DFT results

At the r2SCAN ΔSCF level, F on N's site next to Zn on Ga's site in wurtzite GaN in P63mc (charge +1, atom: N with 3 Ga at 1.91 to 1.93 Å and 1 Zn at 1.95 Å, 1.9 Å from the defect) (remark: such values missed their lab check) shows a change in nitrogen 1s binding energy from its perfect-crystal value of 0.05 eV, an initial-state component of the nitrogen 1s XPS chemical shift, referenced to the defect-free host of 0.05 eV and a final-state contribution to the N 1s core-level shift relative to the perfect crystal of 0.00 eV.
At the PBEsol ΔSCF on r2SCAN+rVV10 geometries level, an N atom (in C6H18N3Sn; bonded to 2 C and Sn; accepting an H bond from O) of the adsorbed product of the step O-H* + Sn(NMe2)4 → O-Sn(NMe2)3* + HNMe2 on hydroxyl-terminated monoclinic HfO2 (-111) (terminal OH: 2.3 nm⁻², bridging OH: 2.3 nm⁻², H2O: 2.3 nm⁻²) (coverage 0.76 × 10¹⁴ cm⁻²) (remark: not checked against measurements; the product may have lower forms) shows a N 1s BE shift vs. N bonded to 2 C and Sn in Sn(NMe2)4(g) of -0.81 eV.
At the PBEsol ΔSCF on r2SCAN+rVV10 geometries level, an N atom (bonded to 2 C and Sn; one of 3 alike) of intact adsorbed Sn(NMe2)4 on Si(100)-(2×1), with one F on each dimer atom (coverage 0.85 per nm²) (remark: not checked against measurements; at best metastable, as a reacted form is lower) shows a N 1s BE shift vs. N bonded to 2 C and Sn in Sn(NMe2)4(g) of 1.01 eV.
According to RPBE ΔSCF on r2SCAN+rVV10 geometries, an N atom (bonded to 2 C and Hf, and to Ru of the surface; one of 3 alike) of intact adsorbed HfCp(NMe2)3 on uncovered (0001) face of ruthenium (coverage 0.99 × 10¹⁴ cm⁻²) (remark: not checked against measurements) has a core-level N 1s binding-energy shift (relative to N bonded to 2 C and Hf in gaseous HfCp(NMe2)3, a mean over 3 such atoms, after adding the adsorbate-free surface's work function) of 1.00 eV.
According to HSE06 ΔSCF on r2SCAN+rVV10 geometries, an N atom (bonded to 2 H and N) of intact adsorbed N2H4 on clean, dimerized Si0.5Ge0.5(100) with p(2x2) dimer buckling (coverage 0.82 × 10¹⁴ cm⁻²) (remark: not checked against measurements; one random arrangement of the alloy; less sure, as electrons probably drifted into a level that the hole pulls down) has a ΔE_B(N 1s) relative to N coordinated by 2 H and one N in N2H4 gas of -0.50 eV.
At the PBEsol ΔSCF on r2SCAN+rVV10 geometries level, an N atom (bonded to 2 C and Ta, and to Ti of the surface; one of 3 alike) of intact adsorbed Ta(NMe2)5 on bare TiN(100) (coverage 0.86 per nm²) (remark: not checked against measurements) shows a core-level N 1s binding-energy shift (relative to N bonded to 2 C and Ta in gaseous Ta(NMe2)5, a mean over 5 such atoms, after adding the adsorbate-free surface's work function) of -1.17 eV.
According to r2SCAN ΔSCF on r2SCAN+rVV10 geometries, an N atom (in H6NSi3; bonded to 3 Si) of reacted trisilylamine (split into H6NSi3 (on N and Si) and 3 × H (on Si)) on bare (0001)-oriented β-Si3N4 surface (coverage 0.67 × 10¹⁴ cm⁻²) (remark: not checked against measurements; the surface is metastable, as it has a lower form; other products may be lower) has a N 1s XPS peak shift in binding energy, referenced to N with 3 bonded Si neighbours in SiH3(NSi2H6) vapour of 0.22 eV, a N 1s binding-energy shift excluding final-state relaxation, relative to N coordinated to 3 Si in gaseous SiH3(NSi2H6) of 1.63 eV and a final-state contribution to the N 1s core-level shift relative to N bonded to 3 Si in gas-phase SiH3(NSi2H6) of -1.41 eV.
At the r2SCAN ΔSCF on r2SCAN+rVV10 geometries level, an N atom (bonded to 2 C and Zr) of intact adsorbed ZrCp(NMe2)3 on bare Ge(100) slab with p(2×2) dimer buckling (coverage 0.78 × 10¹⁴ cm⁻²) (remark: not checked against measurements; less sure, as electrons probably drifted into a level that the hole pulls down) shows a N 1s CLS relative to gas-phase ZrCp(NMe2)3 reference (N bonded to 2 C and Zr, mean over 3 atoms) of 1.26 eV and a final-state (screening) part of the N 1s shift (relative to N bonded to 2 C and Zr in gaseous ZrCp(NMe2)3, a mean over 3 such atoms) of -1.58 eV.
At the HSE06 ΔSCF on r2SCAN geometries level, B on Al's site next to Ca on Al's site in wurtzite AlN in P63mc (charge -1, atom: N with 1 B at 1.45 Å, 2 Al at 1.87 Å and 1 Ca at 2.24 Å, 1.5 Å from the defect) (remark: such values missed their lab check) shows a change in nitrogen 1s binding energy from its perfect-crystal value of -0.68 eV.
According to r2SCAN ΔSCF on r2SCAN+rVV10 geometries, an N atom (bonded to 2 C and Si) of intact adsorbed SiMe2(NMe2)2 on fluorinated wurtzite ZnO(10-10), with 11.9 F per nm² (coverage 0.75 per nm²) (remark: not checked against measurements; the surface is metastable, as it has a lower form; a bond of the surface opens) has a nitrogen 1s core-level shift (CLS) vs. the N atom with 2 C and one Si as nearest neighbours in the free SiMe2(NMe2)2 molecule of 1.52 eV, an initial-state term of the nitrogen 1s core-level shift (CLS), taking nitrogen bonded to 2 C and Si in an isolated (CH₃)₂Si[N(CH₃)₂]₂ molecule as zero of 2.69 eV and a N 1s ΔE_B, final-state part (ref. N bonded to 2 C and 1 Si in SiMe2(NMe2)2 gas) of -1.17 eV.
At the HSE06 ΔSCF on r2SCAN+rVV10 geometries level, an N atom (in C2H6N; bonded to 2 C, and to P of the surface) of reacted Sn(NMe2)4 (split into C6H18N3Sn (on In) and C2H6N (on P)) on bare InP(110) (coverage 0.68 per nm²) (remark: not checked against measurements; other products may be lower) shows a N 1s BE shift vs. N bonded to 2 C and Sn in Sn(NMe2)4(g) of 0.29 eV.
According to PBEsol ΔSCF on r2SCAN+rVV10 geometries, an N atom (bonded to 2 C and Si) of intact adsorbed (di-sec-butylamino)silane on uncovered (111) face of copper (coverage 1.14 × 10¹⁴ cm⁻²) (remark: not checked against measurements) has a core-level N 1s binding-energy shift (relative to N bonded to 2 C and Si in gaseous SiH3(NsBu2), after adding the adsorbate-free surface's work function) of -0.57 eV.
According to r2SCAN ΔSCF on HSE06 geometries, an N atom (bonded to 2 Al at 1.83 to 1.84 Å and 2 Ga at 1.91 to 2.20 Å; 2.5 Å from the defect's centre; 1.5 Å into the Al0.25Ga0.75N from the interface at the N face (000-1) of Al0.25Ga0.75N) at an N vacancy (charge -1; 3.3 Å into the Al0.25Ga0.75N from the interface at the N face (000-1) of Al0.25Ga0.75N) in a stack of Si3N4 on polar-face Al0.25Ga0.75N (remark: atoms' shifts narrowly missed their lab check; one small model of the interface) has a N 1s binding energy shift with respect to the same atom without the defect of -1.89 eV.
According to r2SCAN ΔSCF on r2SCAN+rVV10 geometries, an N atom (bonded to 3 C and Al) of intact adsorbed AlH3(NMe3) on hydroxylated α-Al2O3(0001) surface with 15.3 bridging OH groups per nm² (coverage 0.73 × 10¹⁴ cm⁻²) (remark: not checked against measurements) has a core-level N 1s binding-energy shift (relative to N bonded to 3 C and Al in gaseous AlH3(NMe3)) of -1.65 eV, an initial-state part of the N 1s shift (relative to N bonded to 3 C and Al in gaseous AlH3(NMe3)) of -0.93 eV and a final-state (screening) part of the N 1s shift (relative to N bonded to 3 C and Al in gaseous AlH3(NMe3)) of -0.72 eV.
At the PBEsol ΔSCF on HSE06 geometries level, an N atom (bonded to 3 Si at 1.66 to 1.84 Å; 2.8 Å from the defect's centre; 0.9 Å into the amorphous Si3N4 from the interface) at an O vacancy (charge -2; 0.4 Å into the amorphous SiO2 from the interface) in a stack of SiO2/Si3N4 stack (remark: atoms' shifts narrowly missed their lab check; one small model of the interface; the carrier is trapped on other atoms nearby) shows a N 1s binding energy shift relative to the average inside the defect-free amorphous Si3N4 of -1.90 eV, a N 1s ΔBE (initial-state part, ref. mean BE inside a-Si3N4 without the defect) of -1.90 eV and a core-hole screening part of the nitrogen 1s XPS peak shift from the mean position inside the defect-free amorphous Si3N4 layer of 0.00 eV.
According to PBEsol ΔSCF on HSE06 geometries, an N atom (bonded to 2 Al at 1.90 to 1.91 Å and 2 Ga at 1.95 to 1.97 Å; 3.2 Å from the defect's centre; 4.1 Å into the Al0.25Ga0.75N from the interface at the Ga face (0001) of Al0.25Ga0.75N) at an N vacancy (charge +1; 4.0 Å into the Al0.25Ga0.75N from the interface at the Ga face (0001) of Al0.25Ga0.75N) in a stack of Al2O3-on-Al0.25Ga0.75N heterostructure with (0001) substrate orientation (remark: atoms' shifts narrowly missed their lab check; one small model of the interface; the glass has partly ordered) has a N 1s binding energy shift with respect to the same atom without the defect of 0.32 eV, a N 1s binding-energy shift excluding final-state screening, vs. the same atom with no defect of 0.44 eV and a N 1s chemical shift due to final-state effects, relative to the same atom in the defect-free system of -0.12 eV.
According to r2SCAN ΔSCF on r2SCAN+rVV10 geometries, an N atom (bonded to 2 C and Si) of intact adsorbed SiH(NMe2)3 on clean m-ZrO2(-111) (coverage 0.75 × 10¹⁴ cm⁻²) (remark: not checked against measurements) has a N 1s BE shift relative to N coordinated to 2 C and one Si in tris(dimethylamino)silane (TDMAS) vapor of -0.71 eV, a ΔBE_initial(N 1s) vs. N bonded to 2 C and Si in SiH(NMe2)3(g) of 0.26 eV and a relaxation contribution to the N 1s BE shift relative to N bonded to 2 C and Si in the free SiH(NMe2)3 molecule of -0.97 eV.
At the HSE06 ΔSCF on r2SCAN+rVV10 geometries level, an N atom (bonded to 2 H and N, and to Ti of the surface) of intact adsorbed N2H4 on clean anatase TiO2(101) surface (coverage 0.86 × 10¹⁴ cm⁻²) (remark: not checked against measurements) shows a ΔE_B(N 1s) relative to N coordinated by 2 H and one N in N2H4 gas of 0.29 eV.
At the PBEsol ΔSCF on r2SCAN+rVV10 geometries level, an N atom (in C9H17N2Zr; bonded to 2 C and Zr; accepting an H bond from O; one of 2 alike) of the adsorbed product of the step O-H* + ZrCp(NMe2)3 → O-Zr(C5H5)(NMe2)2* + HNMe2 on (0001)-oriented hexagonal La2O3 with a hydroxylated surface carrying 10.0 OH sites per nm² (coverage 0.83 × 10¹⁴ cm⁻²) (remark: not checked against measurements; one of several forms of this termination; the surface is metastable, as it has a lower form; the product may have lower forms; a little less sure, as it converged slowly) shows a N 1s CLS relative to gas-phase ZrCp(NMe2)3 reference (N bonded to 2 C and Zr, mean over 3 atoms) of -1.74 eV.
At the PBEsol ΔSCF on r2SCAN+rVV10 geometries level, an N atom (in C6H20AlN3; bonded to 2 C and Al) of reacted Al(NMe2)3 (turned into C6H20AlN3 (with H2 from the slab, on O)) on OH-terminated α-quartz SiO2(0001) with 9.7 OH nm⁻² as geminal silanols (coverage 0.70 × 10¹⁴ cm⁻²) (remark: not checked against measurements; other products may be lower) shows a N 1s XPS chemical shift from N bound to 2 C and one Al in gas-phase Al[N(CH3)2]3 of 0.38 eV.
According to r2SCAN ΔSCF on HSE06 geometries, an N atom (bonded to 3 Si at 1.69 to 2.08 Å; 2.3 Å from the defect's centre; 3.1 Å into the amorphous Si3N4 from the interface at the N face (000-1) of GaN) at interstitial H (charge -1; 1.0 Å into the amorphous Si3N4 from the interface at the N face (000-1) of GaN) in a stack of Si3N4 on polar-face GaN (remark: atoms' shifts narrowly missed their lab check; one small model of the interface; includes this model's interface dipole) has a N 1s XPS peak shift towards higher binding energy from the mean peak position inside defect-free GaN of -1.04 eV.
At the r2SCAN ΔSCF on HSE06 geometries level, an N atom (bonded to 4 Ga at 1.93 to 1.97 Å; 4.2 Å from the defect's centre; 1.6 Å into the GaN from the interface at the Ga face (0001) of GaN) at an N vacancy with added H (charge 0; 0.9 Å into the GaN from the interface at the Ga face (0001) of GaN) in a stack of pseudomorphic Al0.25Ga0.75N/GaN(0001) (remark: atoms' shifts narrowly missed their lab check; one small model of the interface; the alloy is an ordered stand-in) shows a N 1s XPS peak shift towards higher binding energy from the mean peak position inside defect-free GaN of -0.19 eV.
At the r2SCAN ΔSCF level, a defect pair of N at the O position and Y at the Hf position in ordered Hf0.5Zr0.5O2 in Pc (polar orthorhombic phase, Hf and Zr in alternate (001) planes, charge +2, on the O site with 2 Zr at 2.04 to 2.16 Å and 1 Hf at 2.13 Å, atom: N with 2 O at 1.46 to 1.48 Å and 2 Zr at 2.12 to 2.28 Å, part of the defect) (remark: such values missed their lab check) shows a N 1s core-level binding energy shift relative to substitutional N on the O site in charge state -1 of 6.23 eV, an initial-state N 1s binding-energy shift with respect to the N_O defect with charge -1 of 5.61 eV and a final-state contribution to the N 1s core-level shift relative to N on the O site in charge state -1 of 0.62 eV.
According to PBEsol ΔSCF on r2SCAN+rVV10 geometries, an N atom (bonded to 2 C and Ta; one of 4 alike) of intact adsorbed Ta(NMe2)5 on clean GaAs(110) (coverage 0.74 × 10¹⁴ cm⁻²) (remark: not checked against measurements) has a N 1s core-level shift referenced to N with 2 C neighbours and one Ta neighbour in Ta(NMe2)5 vapour, averaged over 5 such atoms of -0.06 eV.
According to r2SCAN ΔSCF on r2SCAN+rVV10 geometries, an N atom (in H3N2; bonded to H and N, and to Sn of the surface; accepting 2 H bonds from O) of the adsorbed product of the step OH* + N2H4 → NHNH2* + H2O on hydroxylated rutile SnO2(110) with terminal OH groups at 4.7 per nm² and bridging OH groups at 4.7 per nm² (coverage 0.78 × 10¹⁴ cm⁻²) (remark: not checked against measurements; the product may have lower forms) has a ΔE_B(N 1s) relative to N coordinated by 2 H and one N in N2H4 gas of -1.88 eV, an initial-state N 1s binding energy shift with respect to N bound to 2 H and another N in gaseous N2H4 of 0.71 eV and a core-hole screening contribution to the N 1s binding energy shift with respect to N bound to 2 H and another N in gaseous N2H4 of -2.59 eV.
At the r2SCAN ΔSCF on r2SCAN+rVV10 geometries level, an N atom (in C6H14N; bonded to 2 C, and to 2 Mo of the surface) of the adsorbed product of the step SiH3(NiPr2) → SiH3* + NiPr2* on Mo(110) with one threefold-site O atom per two top-layer Mo atoms (2×1 periodicity) (coverage 0.89 × 10¹⁴ cm⁻²) (remark: not checked against measurements; the product may have lower forms) shows a ΔBE(N 1s) vs. N bonded to 2 C and Si in SiH3(NiPr2)(g) (adsorbate-free surface work function added) of -0.82 eV, an initial-state part of the N 1s shift (relative to N bonded to 2 C and Si in gaseous SiH3(NiPr2), after adding the adsorbate-free surface's work function) of 2.14 eV and a final-state (screening) part of the N 1s shift (relative to N bonded to 2 C and Si in gaseous SiH3(NiPr2), after adding the adsorbate-free surface's work function) of -2.96 eV.
According to r2SCAN ΔSCF on r2SCAN+rVV10 geometries, an N atom (bonded to 2 C and Hf, and to Ir of the surface; one of 2 alike) of intact adsorbed HfCp(NMe2)3 on uncovered (111) face of iridium (coverage 0.98 × 10¹⁴ cm⁻²) (remark: not checked against measurements; partly dissociated, with a bond stretched by over 18%) has a core-level N 1s binding-energy shift (relative to N bonded to 2 C and Hf in gaseous HfCp(NMe2)3, a mean over 3 such atoms, after adding the adsorbate-free surface's work function) of 0.88 eV, an initial-state part of the N 1s shift (relative to N bonded to 2 C and Hf in gaseous HfCp(NMe2)3, a mean over 3 such atoms, after adding the adsorbate-free surface's work function) of 3.21 eV and a final-state (screening) part of the N 1s shift (relative to N bonded to 2 C and Hf in gaseous HfCp(NMe2)3, a mean over 3 such atoms, after adding the adsorbate-free surface's work function) of -2.33 eV.
At the HSE06 ΔSCF on r2SCAN geometries level, N on O's site next to a vacancy of O in ZrSiO4 in I41/amd (charge -1, atom: N with 1 Si at 1.67 Å and 2 Zr at 2.04 to 2.12 Å, part of the defect) (remark: such values missed their lab check) shows a N 1s core-level binding energy shift relative to substitutional N on the O site in charge state -1 of 0.24 eV.
According to PBEsol ΔSCF on HSE06 geometries, an N atom (bonded to 4 Ga at 1.91 to 2.00 Å; 2.0 Å from the defect's centre; 1.5 Å into the GaN from the interface at the Ga face (0001) of GaN) at a Ga dangling bond (backed by three N) (charge 0; spin moment 1 μB; 0.7 Å into the GaN from the interface at the Ga face (0001) of GaN) in a stack of HfO2-on-GaN heterostructure with (0001) substrate orientation (remark: atoms' shifts narrowly missed their lab check; one small model of the interface; the mean of any spin-split line) has a N 1s binding energy shift with respect to the same atom without the defect of -0.07 eV.
At the PBEsol ΔSCF on HSE06 geometries level, an N atom (bonded to 1 H at 1.02 Å and 3 Si at 1.87 to 1.94 Å; bonded to the added H; 1.0 Å into the 4H-SiC from the interface at the C face (000-1) of 4H-SiC) at interstitial H (charge +1; at the interface at the C face (000-1) of 4H-SiC) in a stack of nitrogen-containing SiO2 on the ±(0001) surfaces of 4H-SiC (remark: atoms' shifts narrowly missed their lab check; one small model of the interface) shows a N 1s binding energy shift with respect to the same atom without the defect of 2.36 eV, a N 1s binding-energy shift excluding final-state screening, vs. the same atom with no defect of 2.20 eV and a N 1s chemical shift due to final-state effects, relative to the same atom in the defect-free system of 0.16 eV.
According to PBEsol ΔSCF on r2SCAN geometries, S on C's site next to interstitial N in 4H-SiC in P63mc (4H polytype, charge +1, on the C site with 4 Si at 1.88 to 1.90 Å, atom: N with 1 C at 1.43 Å and 2 Si at 1.64 to 1.90 Å, part of the defect) (remark: such values missed their lab check) has a N 1s core-level binding energy shift relative to substitutional N on the C site in charge state +1 of -1.96 eV.
At the PBEsol ΔSCF on r2SCAN+rVV10 geometries level, an N atom (in C4H13N2Si; bonded to 2 C and Si) of the adsorbed product of the step O-H* + SiH(NMe2)3 → O-SiH(NMe2)2* + HNMe2 on In2O3(111) (bixbyite, hydroxylated, bridging OH: 3.4 nm⁻²) (coverage 0.56 × 10¹⁴ cm⁻²) (remark: not checked against measurements; the product may have lower forms) shows a N 1s BE shift relative to N coordinated to 2 C and one Si in tris(dimethylamino)silane (TDMAS) vapor of -0.61 eV.